Calculated properties

Crystal  System  Functional  Remark  +1/0 CTL referenced to the VBM of amorphous InGaZnO4 [eV]
O vacancy decorated with NH near the interface of amorphous SiO2 on amorphous InGaZnO4  1.3 Å deep in a-InGaZnO4, measured from interface 1  TASK  one site in one model; one charge is only metastable; the glass itself may hold the carrier; includes a wider rearrangement of the stack; the same calculation in HSE06 missed its lab check  -0.14